DFT results

Within MS2, ordered Hf0.5Zr0.5Si0.5Ge0.5O4 (I-4m2) is found to have a hole mass (harmonic mean over directions) of 2.760 m_e. Within LDA, Mg6TeSe5 (P31m) is found to have a hole mass (harmonic mean over directions) of 0.483 m_e and an energy of mixing from MgTe and MgSe in the P63mc structure of 6.160 meV/atom. Ga1 Hg1 In1 Se4 (C2) was studied in r²SCAN, where its hole mass (harmonic mean over directions) equals 0.293 m_e and its energy of mixing from HgIn2Se4 and HgGa2Se4 in the I-4 structure equals -2.001 meV/atom. Within PBE+D3(BJ), Br8 Ta1 Y1 (P2) (remark: doubtful) is found to have a hole mass (harmonic mean over directions) of 1.557 m_e.